{"formula": "Na₂CaPuBr₈", "sg": "P2/m, #10", "xc": "r2SCAN+U", "net moment [μB per atom]": 0.33}
{"formula": "Cs2Ce2HfSe6", "sg": "C2/m", "xc": "r2SCAN+rVV10", "net moment [μB per atom]": 0.00}
{"formula": "BaMg₂PdZn", "sg": "P4/mmm, #123", "xc": "DFT-r2SCAN", "net moment [μB per atom]": 0.07}
{"formula": "Ti₆IrPt", "sg": "Pm3̄, #200", "xc": "DFT-r2SCAN", "net moment [μB per atom]": 0.10}
{"formula": "SrCuAtO₆", "sg": "P312, #149", "xc": "r2SCAN+U", "net moment [μB per atom]": 0.00}
{"formula": "Ni5Rh6Ga", "sg": "Immm", "xc": "DFT-r2SCAN", "net moment [μB per atom]": 0.75}
{"formula": "Mg₂VNi₃Bi₃", "sg": "Cc, #9", "xc": "DFT-r2SCAN", "net moment [μB per atom]": 0.00}
{"formula": "Ce₂TiPdAs₂O₂", "sg": "P4̄m2, #115", "xc": "DFT-r2SCAN", "net moment [μB per atom]": 0.00}
{"formula": "weberite-type Ba₂U₂O₇", "xc": "r2SCAN+U", "net moment [μB per atom]": 0.00}
{"formula": "CaCuPu₂O₈", "sg": "Cmmm, #65", "xc": "r2SCAN+U", "net moment [μB per atom]": 0.00}
{"formula": "Mn2FeI6", "sg": "C2/m", "xc": "r2SCAN+U+rVV10", "net moment [μB per atom]": 0.00}
{"formula": "Na₃Cr₂USe₆", "sg": "C2/m, #12", "xc": "DFT-r2SCAN", "net moment [μB per atom]": 0.75}
{"formula": "Tl2PuO2Cl4", "sg": "C2/m", "xc": "r2SCAN+U", "net moment [μB per atom]": 0.22}
{"formula": "BiCu₂O₂(PO₄)", "sg": "Pnma, #62", "xc": "DFT-r2SCAN", "net moment [μB per atom]": 0.00}
{"formula": "CaMoF6", "sg": "R-3", "xc": "r2SCAN+U", "net moment [μB per atom]": 0.25}
{"formula": "MnPd9Bi2", "sg": "P4/mmm", "xc": "DFT-r2SCAN", "net moment [μB per atom]": 0.00}
{"formula": "TlBiMn₂Cl₈", "sg": "P1̄, #2", "xc": "r2SCAN+U+rVV10", "net moment [μB per atom]": 0.00}
{"formula": "Sr₆NiAu₂", "sg": "R3̄, #148", "xc": "DFT-r2SCAN", "net moment [μB per atom]": 0.01}
{"formula": "RbCoAlCl6", "sg": "C2", "xc": "r2SCAN+U+rVV10", "net moment [μB per atom]": 0.00}
{"formula": "La₃ZnGe", "sg": "P1̄, #2", "xc": "DFT-r2SCAN", "net moment [μB per atom]": 0.21}
{"formula": "V3Ru3Rh2", "sg": "Pmmm", "xc": "DFT-r2SCAN", "net moment [μB per atom]": 0.09}
{"formula": "LaY₂Co₉", "sg": "R3̄m, #166", "xc": "DFT-r2SCAN", "net moment [μB per atom]": 1.01}
{"formula": "Sr2LuWO6", "sg": "C2/m", "xc": "r2SCAN+U", "net moment [μB per atom]": 0.00}
{"formula": "C12H10Br6CuN2O2", "sg": "P21/c", "xc": "r2SCAN+rVV10", "net moment [μB per atom]": 0.03}
{"formula": "MgInNpCl6", "sg": "P-31c", "xc": "r2SCAN+rVV10", "net moment [μB per atom]": 0.44}
{"formula": "KLiWF6", "sg": "C2/c", "xc": "r2SCAN+U", "net moment [μB per atom]": 0.22}
{"formula": "Fe₂Rh₃Pd₂", "sg": "Cmmm, #65", "xc": "DFT-r2SCAN", "net moment [μB per atom]": 0.00}
{"formula": "Y₂Mg₂Co", "sg": "C2/c, #15", "xc": "DFT-r2SCAN", "net moment [μB per atom]": 0.00}
{"formula": "La₃GaP", "sg": "C2/m, #12", "xc": "r2SCAN+rVV10", "net moment [μB per atom]": 0.00}
{"formula": "Sr₁₀Si₆F", "sg": "I4̄2m, #121", "xc": "DFT-r2SCAN", "net moment [μB per atom]": 0.04}
{"formula": "V₆Cr₅Ge", "sg": "Immm, #71", "xc": "DFT-r2SCAN", "net moment [μB per atom]": 0.05}
{"formula": "MgPd₆Pt", "sg": "P4/mmm, #123", "xc": "DFT-r2SCAN", "net moment [μB per atom]": 0.15}